Computed values

| formula | symmetry | system | method | remark | result | observed |
|---|---|---|---|---|---|---|
| Ni<sub>2</sub>TiHfGe<sub>4</sub> | P4mm | - | HISS | - | lowest optical phonon at the zone centre (negative if imaginary) 91.00 cm⁻¹ | - |
| BePb<sub>3</sub>S<sub>4</sub> | P4/mmm | - | HSE06 | - | theoretical smallest direct gap 0.789 eV | - |
| Ti<sub>2</sub>HfLuN<sub>4</sub> | P2/m | - | PBEsol | - | volume 10.7 Å³ per atom | - |
| CoAuO<sub>2</sub> | P6<sub>3</sub>/mmc | -0.75% uniaxial strain along [0001] | HISS+SOC | - | theoretical smallest direct gap 2.532 eV | - |
| LaTi2B2 | I4/mmm | - | OFR2 | - | volume 16.8 Å³ per atom | - |
| Cu<sub>8</sub>W | I4/mmm | - | PBEsol | without LO-TO splitting | highest zone-center phonon 274 cm⁻¹ | - |
| CdAgPS<sub>4</sub> | I-4 | - | evGW0@r2SCAN | - | theoretical band gap 3.36 eV | - |
| KHS | Pmc21 | - | PBEsol+D3(BJ) | - | theoretical band gap 3.03 eV | - |
| AuRbF<sub>6</sub> | R-3 | +1% biaxial strain in the (0001) plane | DD-RSH-CAM | - | theoretical band gap 8.65 eV | - |
| NbTaO<sub>5</sub> | Pm | +0.8% biaxial strain in the (001) plane | r2SCAN | - | volume 14.0 Å³ per atom | - |
| Cu2Al2SSe3 | P1 | - | r2SCAN | - | formation energy -0.81 eV per atom | - |
| NiRu<sub>9</sub> | P-6m2 | - | r2SCAN | - | lattice constant a 2.700 Å; lattice constant c 21.08 Å; density 12.08 g/cm³; mean distance to the nearest neighbour 2.612 Å | - |
| Pd<sub>8</sub>NbTi | P4/m | - | MACE-MPA-0 (machine-learned potential) | - | elastic constant C44 94.53 GPa; Poisson's ratio (Hill average) 0.338; longitudinal speed of sound in a polycrystal 4.865 km/s; transverse speed of sound in a polycrystal 2.407 km/s; elastic Debye temperature 322.4 K | - |
| TlLaS<sub>2</sub> | R-3m | - | PBEsol | - | formation energy -1.51 eV per atom | - |
| CsPbI3 | Cmcm | +0.8% biaxial strain in the (001) plane | PBEsol | - | onset of strong absorption (10 per μm) 2.564 eV; reflectance at 589 nm 22.39 %; refractive index at 589 nm 2.796; extinction coefficient at 589 nm 0.002; refractive index at 193 nm 1.824; extinction coefficient at 193 nm 1.218 | unstrained CsPbI3 (phase not stated): refractive index = 2.46 (at 435 nm) |
| C<sub>5</sub>H<sub>13</sub>Cl<sub>3</sub>N<sub>2</sub>Mg | P2<sub>1</sub> | - | HSE06+D3 | - | density 1.449 g/cm³; mean distance to the nearest neighbour 1.264 Å; lattice constant a 6.941 Å; lattice constant b 8.151 Å; lattice constant c 9.706 Å; β of the conventional cell 104.6 ° | - |
| TaRbI<sub>6</sub> | R-3m | - | LDA | doubtful: it includes the strain energy of another functional's geometry | formation energy -1.01 eV per atom | - |
| Xe | P6<sub>3</sub>/mmc | - | vdW-DF3-opt2 | - | volume 56.9 Å³ per atom | - |
| TaZrSrBaO<sub>6</sub> | P4<sub>2</sub>/mmc | - | HSE06 | doubtful: it includes the strain energy of another functional's geometry | energy relative to the F-43m order -2.261 meV/atom | - |
| C<sub>8</sub>H<sub>18</sub>N<sub>2</sub>Te<sub>4</sub> | C2/m | +1.5% biaxial strain in the (100) plane | rVV10 | - | volume 13.6 Å³ per atom | - |
| V2NiAl2B2 | Cmmm | - | PBEsol | - | volume 10.5 Å³ per atom | - |
| Al<sub>2</sub>MgCaO<sub>5</sub> | Cm | - | PBEsol | - | formation energy -2.99 eV per atom | - |
| CaB<sub>2</sub>O<sub>4</sub> | I4/m | - | PBEsol+D3(BJ) | - | electron effective mass 1.37 electron masses | - |
| Zr2GeC MAX phase | P63/mmc | - | PET-OMat-S (machine-learned potential) | - | formation energy -0.87 eV per atom | - |